First-principles data

PBEsol predicts that the (110) surface of ScTiPd₂ (No. 123) (6.7 Å film) has a theoretical band gap of 0.00 eV.